Formula, Case, Functional, Remark, Result
bare Ru(0001) slab, "reaction [C4H9S]* + HfCp(OMe)3 → OMe* + [C4H9S]Hf(C5H5)(OMe)2 (HfCp(OMe)3 = (cyclopentadienyl)trimethoxohafnium) at a full inhibitor layer of butanethiol (bound by BuSH → C4H9S* + ½ H2; 5.7 per nm²), 1.57 nm² supercell, gas pressure 10 Pa", transition-state theory on optB88-vdW//r2SCAN+rVV10, "not checked against measurements; from a constrained structure, not a true saddle; the final products' energy is unknown; with estimated vibrations", "log10 of net reaction events per site per second at 150 °C, disregarding competing reactions -78.3; log10 of net reaction events per site per second at 250 °C, disregarding competing reactions -64.5; log10 of net reaction events per site per second at 350 °C, disregarding competing reactions -55.1"
"Ge(100)-(2×1) with two H per dimer, one on each dimer atom", "reaction Ge-H* + SiH4 → Ge-SiH3* + H2, 1.28 nm² supercell, gas pressure 10 Pa", transition-state theory on ωB97M-V//r2SCAN+rVV10, r2SCAN+rVV10 missed its lab check on sticking probabilities; other bonds change too, "log10 of net reaction events per site per second at 150 °C, disregarding competing reactions -21.7; log10 of net reaction events per site per second at 250 °C, disregarding competing reactions -17.1; log10 of net reaction events per site per second at 350 °C, disregarding competing reactions -14.0; log10 of net reaction events per site per second at 450 °C, disregarding competing reactions -11.7"
OH-terminated amorphous SiO₂ (4.1 OH nm⁻²), "reaction O-H* + RuO4 → O-RuO3(OH)* at a full inhibitor layer of pivalic acid (bound by tBuCOOH + OH* → C5H9O2* + H2O; 2.8 per nm²), less one molecule per cell,, 1.45 nm² supercell, gas pressure 10 Pa", transition-state theory on HSE06-D3(BJ)//r2SCAN+rVV10, "not checked against measurements; its electronic state is in doubt; one patch of a glass that a learned potential made; the product can fall back, so it assumes a further step that takes 1 s; the slab has a lower form; with estimated vibrations", "log10 of net reaction events per site per second at 150 °C, disregarding competing reactions -21.4; log10 of net reaction events per site per second at 250 °C, disregarding competing reactions -19.7; log10 of net reaction events per site per second at 350 °C, disregarding competing reactions -18.4"
bare W(110) slab, "reaction HfCp2Cl2 → HfC10H8Cl* + H* + H* + Cl* (in which further bonds part too; HfCp2Cl2 = dichlorobis(cyclopentadienyl)hafnium), 1.13 nm² supercell, gas pressure 10 Pa", transition-state theory on r2SCAN+rVV10, this method missed its lab check on sticking probabilities; other bonds change too; the adsorbed molecule has a nearly broken bond; the saddle covers only part of the step; the saddle may be that of another motion; with estimated vibrations, "log10 of net reaction events per site per second at 150 °C, disregarding competing reactions 4.1; log10 of net reaction events per site per second at 250 °C, disregarding competing reactions 4.1; log10 of net reaction events per site per second at 350 °C, disregarding competing reactions 4.0; log10 of net reaction events per site per second at 450 °C, disregarding competing reactions 4.0"
OH-terminated amorphous Al₂O₃ (7.2 OH nm⁻²), "reaction MoCl5 → MoCl4* + Cl* at a full inhibitor layer of iodoethane (bound by EtI + H* → C2H5* + HI; 4.5 per nm²), less one molecule per cell,, 1.11 nm² supercell, gas pressure 10 Pa", transition-state theory on optB88-vdW//r2SCAN+rVV10, "not checked against measurements; a higher saddle may lie on the way; a product has no bond to the surface, and might desorb; a surface atom is drawn up, over an unknown barrier; an unconfirmed saddle; one patch of a glass that a learned potential made; other bonds change too; the product can fall back, so it assumes a further step that takes 1 s; the slab has a lower form; with estimated vibrations", "log10 of net reaction events per site per second at 250 °C, disregarding competing reactions 1.9; log10 of net reaction events per site per second at 400 °C, disregarding competing reactions -0.9; log10 of net reaction events per site per second at 550 °C, disregarding competing reactions -3.2"
bare Pt(111), "reaction [C6H15O3Si]* + Ru(tmm)(CO)3 → [C6H15O3Si]Ru(tmm)(CO)2* + CO (Ru(tmm)(CO)3 = tricarbonyl(trimethylenemethane)ruthenium) at a full inhibitor layer of trimethoxy(propyl)silane (bound by Si(nPr)(OMe)3 → SiC6H15O3* + ½ H2; 1.8 per nm²), 1.67 nm² cell, gas at 10 Pa", transition-state theory on r2SCAN+rVV10, not checked against measurements; an unconfirmed saddle; with estimated vibrations, "log10 of net reaction events per site per second at 150 °C, disregarding competing reactions -17.3; log10 of net reaction events per site per second at 250 °C, disregarding competing reactions -14.4; log10 of net reaction events per site per second at 350 °C, disregarding competing reactions -12.4"
bare Cu(111) slab, "reaction RuO4 → RuO3* + O* at a full inhibitor layer of butanoic acid (bound by nPrCOOH → C4H7O2* + ½ H2; 6.1 per nm²), less one molecule per cell,, 1.48 nm² supercell, gas pressure 10 Pa", transition-state theory on r2SCAN+rVV10, "not checked against measurements; from a constrained structure, not a true saddle; the adsorbed precursor is ionized, so this holds only at about one per cell; the inhibitors move aside, over an unknown barrier; the rate leaves out the wait in a deeper state, so may be far too fast; the top may be a constrained point on the way into the layer; with estimated vibrations", "log10 of net reaction events per site per second at 150 °C, disregarding competing reactions 4.3; log10 of net reaction events per site per second at 250 °C, disregarding competing reactions 4.3; log10 of net reaction events per site per second at 350 °C, disregarding competing reactions 4.2"
OH-terminated amorphous HfO₂ (6.7 OH nm⁻²), "reaction O-H* + Hf(NMe2)4 → O-Hf(NMe2)3* + HNMe2 (Hf(NMe2)4 = tetrakis(dimethylamido)hafnium) at a full inhibitor layer of 1,3-dimethylimidazol-2-ylidene (bound by IMe + H* → C5H9N2*; 0.8 per nm²), 1.19 nm² supercell, gas pressure 10 Pa", transition-state theory on ωB97M-V//r2SCAN+rVV10, not checked against measurements; crowded by its periodic images; one patch of a glass that a learned potential made; with estimated vibrations, "log10 of net reaction events per site per second at 150 °C, disregarding competing reactions 4.1; log10 of net reaction events per site per second at 250 °C, disregarding competing reactions 4.1; log10 of net reaction events per site per second at 350 °C, disregarding competing reactions 4.0"
OH-terminated amorphous InGaZnO₄ (6.9 OH nm⁻²), "reaction O-H* + Ru(EtCp)2 → O-Ru(EtCp)* + EtCpH (Ru(EtCp)2 = bis(ethylcyclopentadienyl)ruthenium) at a full inhibitor layer of (dimethylamino)trimethylsilane (bound by SiMe3(NMe2) + H* → SiC3H9* + C2H7N; 3.4 per nm²), less one molecule per cell,, 1.16 nm² supercell, gas pressure 10 Pa", transition-state theory on HSE06-D3(BJ)//r2SCAN+rVV10, not checked against measurements; one patch of a glass that a learned potential made; the slab has a lower form; with estimated vibrations, "log10 of net reaction events per site per second at 150 °C, disregarding competing reactions -45.2; log10 of net reaction events per site per second at 250 °C, disregarding competing reactions -36.9; log10 of net reaction events per site per second at 350 °C, disregarding competing reactions -31.2"
OH-terminated amorphous Ta₂O₅ (4.7 OH nm⁻²), "reaction Ru(tmm)(CO)3 → Ru(tmm)(CO)2* + CO (Ru(tmm)(CO)3 = tricarbonyl(trimethylenemethane)ruthenium) at a full inhibitor layer of butanethiol (bound by BuSH + OH* → C4H9S* + H2O; 3.1 per nm²), 1.27 nm² supercell, gas pressure 10 Pa", transition-state theory on r2SCAN+rVV10, "not checked against measurements; from a constrained structure, not a true saddle; one patch of a glass that a learned potential made; the slab has a lower form; with estimated vibrations", "log10 of net reaction events per site per second at 150 °C, disregarding competing reactions -14.3; log10 of net reaction events per site per second at 250 °C, disregarding competing reactions -11.8; log10 of net reaction events per site per second at 350 °C, disregarding competing reactions -10.0"
"TiN (100), bare", "reaction SiH2I2 → SiH2I* + I* at a full inhibitor layer of aniline (bound by aniline → C6H6N* + ½ H2; 4.5 per nm²), less one molecule per cell,, 1.78 nm² supercell, gas pressure 10 Pa", transition-state theory on rev-vdW-DF2//r2SCAN+rVV10, "not checked against measurements; an unconfirmed saddle; the product can fall back, so it assumes a further step that takes 1 s; with estimated vibrations", "log10 of net reaction events per site per second at 250 °C, disregarding competing reactions -7.4; log10 of net reaction events per site per second at 400 °C, disregarding competing reactions -8.7; log10 of net reaction events per site per second at 550 °C, disregarding competing reactions -9.4"
bare Mo(110), "reaction BuNH2 → C4H10N* + H* (by N-H scission; BuNH2 = butylamine), 1.12 nm² cell, gas at 10 Pa", transition-state theory on rev-vdW-DF2//r2SCAN+rVV10, this method missed its lab check on sticking probabilities; assumes that the H is carried off; with estimated vibrations, "log10 of net reaction events per site per second at 150 °C, disregarding competing reactions 4.5; log10 of net reaction events per site per second at 250 °C, disregarding competing reactions 4.4; log10 of net reaction events per site per second at 350 °C, disregarding competing reactions 4.4; log10 of net reaction events per site per second at 450 °C, disregarding competing reactions 4.3"
amorphous Si₃N₄ with 4.3 NH₂ and 4.3 NH per 100 Å² of surface, "reaction [C5H7O2]* + MoCp2H2 → H* + [C5H7O2]MoH(C5H5)2 (MoCp2H2 = bis(cyclopentadienyl)dihydridomolybdenum) at a full inhibitor layer of acetylacetone (enol) (bound by Hacac + NH2* → C5H7O2* + NH3; 3.4 per nm²), less one molecule per cell,, 1.16 nm² supercell, gas pressure 10 Pa", transition-state theory on optB88-vdW//r2SCAN+rVV10, not checked against measurements; a higher saddle may lie on the way; a spectator ligand has slipped on or left its metal; an unconfirmed saddle; its edge-sharing tetrahedra may be unusually reactive; one patch of a glass that a learned potential made; the separated products may be too high; the slab has a lower form; with estimated vibrations, "log10 of net reaction events per site per second at 150 °C, disregarding competing reactions -44.5; log10 of net reaction events per site per second at 250 °C, disregarding competing reactions -36.3; log10 of net reaction events per site per second at 350 °C, disregarding competing reactions -30.7"
bare Co(0001) slab, "reaction Hf(NMe2)4 → Hf(NMe2)3* + NMe2* (Hf(NMe2)4 = tetrakis(dimethylamido)hafnium) at a full inhibitor layer of bis(dimethylamino)dimethylsilane (bound by SiMe2(NMe2)2 → SiC6H17N2* + ½ H2; 0.7 per nm²), 1.47 nm² supercell, gas pressure 10 Pa", transition-state theory on r2SCAN+rVV10, "not checked against measurements; an unconfirmed saddle; the inhibitors move aside, over an unknown barrier; the product can fall back, so it assumes a further step that takes 1 s; with estimated vibrations", "log10 of net reaction events per site per second at 150 °C, disregarding competing reactions 4.1; log10 of net reaction events per site per second at 250 °C, disregarding competing reactions 3.1; log10 of net reaction events per site per second at 350 °C, disregarding competing reactions -0.2"
"Si(100)-(2×1), with one H on each dimer atom", "reaction Si-H* + SiMe3(NMe2) → Si-SiMe3* + HNMe2 (SiMe3(NMe2) = (dimethylamino)trimethylsilane), 1.18 nm² cell, gas at 10 Pa", transition-state theory on ωB97M-V//r2SCAN+rVV10, r2SCAN+rVV10 missed its lab check on sticking probabilities, "log10 of net reaction events per site per second at 150 °C, disregarding competing reactions -13.7; log10 of net reaction events per site per second at 250 °C, disregarding competing reactions -11.4; log10 of net reaction events per site per second at 350 °C, disregarding competing reactions -9.9; log10 of net reaction events per site per second at 450 °C, disregarding competing reactions -8.7"
OH-terminated amorphous TiO₂ (4.1 OH nm⁻²), "reaction O-H* + MoO2Cl2 → O-MoOCl2(OH)*, 1.46 nm² supercell, gas pressure 10 Pa", transition-state theory on optB88-vdW//r2SCAN+rVV10, "r2SCAN+rVV10 missed its lab check on sticking probabilities; a lower path may exist; one patch of a glass that a learned potential made; the product can fall back, so it assumes a further step that takes 1 s; with estimated vibrations", "log10 of net reaction events per site per second at 150 °C, disregarding competing reactions -1.3; log10 of net reaction events per site per second at 250 °C, disregarding competing reactions -3.1; log10 of net reaction events per site per second at 350 °C, disregarding competing reactions -4.9; log10 of net reaction events per site per second at 450 °C, disregarding competing reactions -6.1"